Formula	Space group	measured	Method	Remark	Result
Rb₃Zr₂F₁₁	I4/mmm	-	DFT-r2SCAN	-	formation energy -3.69 eV per atom
Li₂CeI₆	P3̄1m	-	DFT-HSE06	-	computed least direct gap 1.89 eV
La₂IrSi	Pmn2₁	-	DFT-r2SCAN	-	formation energy -0.81 eV per atom
WO₃	P4mm	WO3 (P21/c): density = 7.16 g/cm³, cohesive energy = 6.3217 eV per atom (enthalpy of atomisation at 298.15 K)	r2SCAN+rVV10	-	density 6.96 g/cm³; energy above competing phases 29 meV/atom; cohesive energy 6.54 eV/atom
BaZrF₆	Cmcm	-	DFT-PBE	-	formation energy -3.82 eV per atom
spinel ZnSc₂S₄	-	-	an optimally tuned hybrid (PBE-based)	-	tuned share of exact exchange at short range 30.6 %; spread of the Wannier function that it's tuned on 2.19 Å²
FeB2O3F2	Cm	-	a learned potential, which relaxed it where DFT didn't	-	volume, as a learned potential alone relaxes it 9.86 Å³ per atom; formation energy, as a learned potential alone relaxes it -2.609 eV per atom; energy above rivals, as a learned potential alone relaxes it 7 meV per atom
Sr₂FeO₄	I4/mmm	-	r2SCAN+U+rVV10	the magnetic order is undecided	lead of parallel spins over the best other order 3 meV per magnetic atom